We ran PBEsol on the (110) surface of Cs2ZrCl6 in Fm-3m (14.6 Å film) and found that its surface energy is 0.08 J m-2.
When the (010) facet of Cl3FK2V in Immm, No. 71 (thickness t = 4.9 Å) is calculated with PBEsol+SOC (remark: not the ground state; doubtful: it includes the strain energy of another functional's geometry), the surface energy is 0.25 J m-2.
When the (110) surface of RuRh2Pd in P4/mmm (7.6 Å film) is calculated with optB88-vdW (remark: doubtful: it includes the strain energy of another functional's geometry), the surface energy is 2.54 J m-2.
We ran PBEsol on the (100) facet of Ag2GeSSe2 in Cmc2_1, No. 36 (thickness t = 12.1 Å) and found that its surface energy is 0.12 J m-2.
When the (0001) facet of Br3InSn in R-3, No. 148 (thickness t = 14.2 Å) is calculated with MACE-MPA-0 (machine-learned potential), the surface energy is 0.07 J m-2.
When the (100) facet of CuMoTi in P4/nmm, No. 129 (thickness t = 4.7 Å) is calculated with EAM (force field), the surface energy is 1.96 J m-2.
When the (001) surface of Ni5Ga6 in Immm (5.9 Å film) is calculated with SevenNet-0 (machine-learned potential), the surface energy is 0.91 J m-2.
When the (101) facet of AuIr2Zn3 in P4/mmm, No. 123 (thickness t = 11.6 Å) is calculated with HSE06 (remark: doubtful: it includes the strain energy of another functional's geometry), the surface energy is 1.94 J m-2.
When the (110) surface of Cs2KRhCl6 in Fm-3m (7.4 Å film) is calculated with r2SCAN, the surface energy is 0.22 J m-2.
We ran LDA on the (110) surface of FeZn2 in I4/mmm (9.1 Å film) (remark: doubtful: it includes the strain energy of another functional's geometry) and found that its surface energy is 2.33 J m-2.
We ran r2SCAN on the (100) facet of Au4In2SbSn in I4/mmm, No. 139 (thickness t = 14.0 Å) (remark: doubtful) and found that its surface energy is 0.53 J m-2.
We ran MACE-MPA-0 (machine-learned potential) on the (100) facet of AlCrMn in I4mm, No. 107 (thickness t = 7.1 Å) and found that its surface energy is 2.56 J m-2.